With HSE06 on r2SCAN geometries, we obtain for a Zn atom (bonded to 4 O; 1.46 Å from the defect) at an O vacancy with one H 3.9 Å away (charge -1; as H on metal; the missing O was bonded to 1 In, 2 Ga and 1 Zn; the metals nearest to the vacant site are Zn at 1.5 Å, Ga at 1.8 Å, Ga at 2.1 Å, Zn at 2.6 Å and In at 3.6 Å) in amorphous oxide with a metal composition of In:Ga:Zn = 2:3:1 (remark: such values missed their lab check; a learned potential made the glass; metals trap two of the electrons, and in HSE06 such forms are almost never as stable as charge +1) a ⁶⁷Zn quadrupole coupling constant (C_Q) of 6.9 MHz.
Calculations on a Zn atom (bonded to 4 O; 3.85 Å from the defect) at interstitial H (charge +1; as a hydroxyl; nearest metals Zn at 2.5 Å, Zn at 2.5 Å, Zn at 2.6 Å, Ga at 3.1 Å and In at 3.6 Å) in amorphous In-Ga-Zn oxide (In:Ga:Zn = 1:3:6) with LAK on r2SCAN geometries (remark: such values missed their lab check; a learned potential made the glass; includes a lasting rearrangement of the glass) yield a ⁶⁷Zn quadrupole coupling constant (C_Q) of 21.8 MHz.
With DFT-r2SCAN, we obtain for a Zn atom (bonded to 4 O; 3.78 Å from the defect) (the higher in coupling of 2 such) at an O vacancy (charge +2; the missing O was bonded to 1 Ga and 2 Zn; nearest metals Zn at 2.0 Å, Zn at 2.7 Å, Ga at 2.7 Å, Zn at 2.8 Å and Zn at 3.0 Å) in amorphous Ga-Zn oxide (Ga:Zn = 1:5) (remark: such values missed their lab check; a learned potential made the glass; includes a lasting rearrangement of the glass) a ⁶⁷Zn quadrupole coupling constant (C_Q) of 16.2 MHz and an asymmetry parameter η of the electric field gradient tensor of 0.20.
With HSE06 on r2SCAN geometries, we obtain for a Zn atom (with a share of the trapped electrons; neighbours O at 1.87, 2.00 and 2.49 Å; nearest metal Zn at 2.48 Å; 1.58 Å from the defect) at an O vacancy with one H 3.8 Å away (charge -1; as H on metal; the missing O was bonded to 1 In, 1 Ga and 2 Zn; the metals nearest to the vacant site are Zn at 1.6 Å, In at 1.6 Å, Zn at 2.1 Å, Zn at 2.4 Å and Ga at 2.9 Å) in amorphous oxide with a metal composition of In:Ga:Zn = 1:1:4 (remark: such values missed their lab check; a learned potential made the glass; it may ionize in a larger cell; metals trap two of the electrons, and in HSE06 such forms are almost never as stable as charge +1) a ⁶⁷Zn quadrupole coupling constant (C_Q) of 40.5 MHz and an asymmetry parameter η of the electric field gradient tensor of 0.54.